Computed values

| formula | symmetry | case | functional | remark | result |
|---|---|---|---|---|---|
| wurtzite-type ZnO(101̄0), clean surface | - | reaction ZnCl2(NMe3)2* + 2 H* (on O) → Zn vacancy holding 2 H + ZnCl2(NMe3)2(g) at a top Zn atom (originally bonded to 3 O), 1.34 nm² cell | HSE06-D3(BJ)//r2SCAN+rVV10 | not checked against measurements; a state may be metastable | ΔE_des of the etch product 2.80 eV |
| reaction MoO(Cp)* → Mo(Cp)* + O* on Mo(110) | - | - | harmonic transition-state theory on rev-vdW-DF2 | this method missed its lab check on barriers; the barrier may be too low, as DFT didn't follow the whole path | log10 of the rate constant of the forward reaction in s⁻¹ at 200 °C 7.0; log10 of the rate constant of the forward reaction in s⁻¹ at 300 °C 7.9; log10 of the rate constant of the forward reaction in s⁻¹ at 400 °C 8.6; log10(k_rev/s⁻¹) at 300 °C, per site at unit coverages 6.8 |
| CH₃CC + O → CH₂CC + OH reaction with all species adsorbed on Ru(0001) | - | - | harmonic transition-state theory on RPBE//rev-vdW-DF2 | - | base-10 logarithm of the per-site forward rate constant in s⁻¹ at 200 °C and unit coverages -3.2; base-10 logarithm of the per-site forward rate constant in s⁻¹ at 300 °C and unit coverages -0.5; base-10 logarithm of the per-site forward rate constant in s⁻¹ at 400 °C and unit coverages 1.4; log10(k_rev/s⁻¹) at 300 °C, per site at unit coverages 7.8 |
| bare Rh(111) | - | surface Rh atom (bonded to 9 Rh, and to C of the adsorbate; 0.1 Å above the adsorbate-free surface's top heavy atom; one of 6 alike) beside reacted Mo(CO)6 (split into C4MoO4 (on Rh) and 2 × CO (on Rh)), coverage 1.01 per nm² | r2SCAN ΔSCF on r2SCAN+rVV10 geometries | its lab check passed, but had no case like this; other products may be lower | Rh 3d5/2 core-level binding energy (CLBE, Fermi-level reference, aligned to one measured peak) 306.89 eV; Rh 3d5/2 binding energy shift relative to the substrate peak -0.33 eV; initial-state term of ΔEB(Rh 3d5/2) relative to the substrate line -0.47 eV; final-state contribution to the Rh 3d5/2 core-level shift relative to the substrate peak 0.14 eV |
| reaction Pt(CH2)(CH3)(cod)* → Pt(CH3)(cod)* + CH2* on Si-terminated PtSi(011) (axes b < a < c) | - | cod: 1,5-cyclooctadiene | harmonic transition-state theory on rev-vdW-DF2 | this method missed its lab check on barriers | log10 of the rate constant of the forward reaction in s⁻¹ at 200 °C 3.0; log10 of the rate constant of the forward reaction in s⁻¹ at 300 °C 4.8; log10 of the rate constant of the forward reaction in s⁻¹ at 400 °C 6.1; log10(k_rev/s⁻¹) at 300 °C, per site at unit coverages 6.6 |
| monoclinic IGZO (InGaZnO₄) | P2/m | pair made of a Zn-on-Ga antisite and a Zn-on-Ga antisite, Ga and Zn ordered in rows, charge 0, spin 1, about C2h symmetry, nucleus: In with 6 O at 2.15 to 2.21 Å, 4.62 Å from the atom with the most spin, mean of 4 alike | HSE06 | - | CQ(¹¹⁵In) 156 MHz; ηQ 0.58; integrated spin magnetization in the atom's Voronoi volume 0.000 electrons |
| near-interfacial O_i defect in an a-Al₂O₃/a-InGaZnO₄ stack | - | 3.9 Å into the amorphous InGaZnO4 from interface 1, bonded to 1 Ga + 2 O at charge +2, bonded to 1 Ga + 2 In at charge -2 | HSE06 | one site in one model; a metastable level; the glass itself may hold the carrier; this method missed its lab check; includes rebonding | vertical transition level relative to the a-InGaZnO₄ valence band maximum, q = -1 → -2 3.42 eV; structural relaxation energy after vertical charging, q = -1 to q = -2 1.69 eV; ΔQ = (Σ mi ΔR_i²)^½ between charge states -1 and -2 12.3 amu^½ Å |
| bare Co(0001) surface | - | reaction [C2H3O2]* + Ru(tmm)(CO)3 → [C2H3O2]Ru(tmm)(CO)2* + CO (Ru(tmm)(CO)3 = tricarbonyl(trimethylenemethane)ruthenium) at a full inhibitor layer of acetic acid (bound by AcOH → C2H3O2* + ½ H2; 6.8 per nm²), 1.47 nm² cell, gas at 10 Pa | transition-state theory on optB88-vdW//r2SCAN+rVV10 | not checked against measurements; from a constrained structure, not a true saddle; the separated products may be too high; with estimated vibrations | log₁₀ of the net reaction rate per surface site (s⁻¹) at 150 °C, side reactions ignored -17.6; log₁₀ of the net reaction rate per surface site (s⁻¹) at 250 °C, side reactions ignored -14.5; log₁₀ of the net reaction rate per surface site (s⁻¹) at 350 °C, side reactions ignored -12.3 |